{"compound": "magnesium yttrium oxide (MgY3O)", "space_group": "Pm-3m, #221", "method": "hybrid DFT (HSE06)", "density of electronic states g(E) within roughly 0.2 eV on either side of the Fermi level [states/eV per atom]": 0.405, "G_VRH [GPa]": 52.42, "isotropic Young's modulus in the Voigt–Reuss–Hill (VRH) scheme [GPa]": 127.0, "elastic constant C11 [GPa]": 128.9, "elastic constant C12 [GPa]": 45.42, "elastic constant C44 [GPa]": 61.04}
{"compound": "RhSn", "space_group": "P63/mmc", "method": "DFT (LDA)", "density of electronic states g(E) within roughly 0.2 eV on either side of the Fermi level [states/eV per atom]": 0.367, "mean Fermi velocity ⟨vF⟩ [10⁵ m/s]": 7.787}
{"compound": "Heusler ZrAu2In", "space_group": "Fm-3m, #225", "method": "DFT (r2SCAN)", "density of electronic states g(E) within roughly 0.2 eV on either side of the Fermi level [states/eV per atom]": 0.331, "isotropically averaged Drude plasma energy [eV]": 5.299, "directionally averaged resistivity–mean free path product [10⁻¹⁶ Ω m²]": 14.63}
{"compound": "barium nickel arsenide (BaNi2As2)", "space_group": "I4/mmm, #139", "system": "fixed BaRu2As2 cell", "method": "HISS", "density of electronic states g(E) within roughly 0.2 eV on either side of the Fermi level [states/eV per atom]": 0.532}
{"compound": "Sr4CdCuP2As2", "space_group": "Pm, #6", "method": "DFT (PBEsol)", "density of electronic states g(E) within roughly 0.2 eV on either side of the Fermi level [states/eV per atom]": 0.411, "G_VRH [GPa]": 10.07, "isotropic Young's modulus in the Voigt–Reuss–Hill (VRH) scheme [GPa]": 27.87, "ν_VRH": 0.384, "isotropic aggregate VP [km/s]": 3.445, "transverse wave speed cT in a polycrystalline solid [km/s]": 1.497}
{"compound": "L12 VRh3", "system": "+2.4% [001] uniaxial strain", "method": "optB88-vdW", "density of electronic states g(E) within roughly 0.2 eV on either side of the Fermi level [states/eV per atom]": 0.663, "mean Fermi velocity ⟨vF⟩ [10⁵ m/s]": 4.577, "elastic strain energy [meV atom⁻¹]": 7.178, "σ (uniaxial, tension positive) [GPa]": 7.152}
{"compound": "PdAuZn intermetallic", "space_group": "Cm, #8", "system": "(001) plane strained biaxially by -0.75%", "method": "hybrid DFT (HSE06)", "density of electronic states g(E) within roughly 0.2 eV on either side of the Fermi level [states/eV per atom]": 0.189, "elastic strain energy [meV atom⁻¹]": 1.306, "mean in-plane normal stress in the tension-positive convention [GPa]": -1.737}
{"compound": "VRu3 intermetallic", "space_group": "Pm-3m, #221", "method": "TM", "density of electronic states g(E) within roughly 0.2 eV on either side of the Fermi level [states/eV per atom]": 1.157, "mean Fermi velocity ⟨vF⟩ [10⁵ m/s]": 4.300}
{"compound": "D019 MoIr3", "system": "(0001) plane strained biaxially by +1.5%", "method": "DFT (PBEsol)", "density of electronic states g(E) within roughly 0.2 eV on either side of the Fermi level [states/eV per atom]": 0.605, "elastic strain energy [meV atom⁻¹]": 13.73, "mean in-plane normal stress in the tension-positive convention [GPa]": 10.12}
{"compound": "Ti2Ni intermetallic", "space_group": "I4/mmm, #139", "system": "(001) biaxial strain, ε∥ = +2.4%, ε⊥ = 0", "method": "DFT (LDA)", "density of electronic states g(E) within roughly 0.2 eV on either side of the Fermi level [states/eV per atom]": 0.751, "mean Fermi velocity ⟨vF⟩ [10⁵ m/s]": 3.458, "elastic strain energy [meV atom⁻¹]": 17.46, "mean in-plane normal stress in the tension-positive convention [GPa]": 8.106}
{"compound": "magnesium yttrium nitride (MgY3N)", "space_group": "Pm-3m, #221", "system": "fixed MgSc3N cell", "method": "OFR2", "density of electronic states g(E) within roughly 0.2 eV on either side of the Fermi level [states/eV per atom]": 0.761}
{"compound": "TaRhPt intermetallic", "space_group": "Imm2, #44", "method": "hybrid DFT (HSE06)", "remark": "doubtful: it relaxed to a cell whose proportions differ from the given one's by over 8%", "density of electronic states g(E) within roughly 0.2 eV on either side of the Fermi level [states/eV per atom]": 0.408, "mean Fermi velocity ⟨vF⟩ [10⁵ m/s]": 5.328}
{"compound": "HfTi2", "space_group": "P-62m", "method": "DFT (r2SCAN)", "density of electronic states g(E) within roughly 0.2 eV on either side of the Fermi level [states/eV per atom]": 0.821}
{"compound": "yttrium zinc silicide (Y2ZnSi)", "space_group": "Amm2, #38", "method": "DFT (r2SCAN)", "density of electronic states g(E) within roughly 0.2 eV on either side of the Fermi level [states/eV per atom]": 0.846, "mean Fermi velocity ⟨vF⟩ [10⁵ m/s]": 2.539, "isotropically averaged Drude plasma energy [eV]": 2.886, "directionally averaged resistivity–mean free path product [10⁻¹⁶ Ω m²]": 17.20}
{"compound": "Mo2GaC MAX phase", "method": "rev-vdW-DF2", "density of electronic states g(E) within roughly 0.2 eV on either side of the Fermi level [states/eV per atom]": 0.576}
{"compound": "WNi2", "space_group": "Immm", "method": "DFT (PBEsol)", "density of electronic states g(E) within roughly 0.2 eV on either side of the Fermi level [states/eV per atom]": 0.606, "mean Fermi velocity ⟨vF⟩ [10⁵ m/s]": 4.129, "G_VRH [GPa]": 115.3, "isotropic Young's modulus in the Voigt–Reuss–Hill (VRH) scheme [GPa]": 304.2, "isotropically averaged Drude plasma energy [eV]": 5.219, "directionally averaged resistivity–mean free path product [10⁻¹⁶ Ω m²]": 8.994}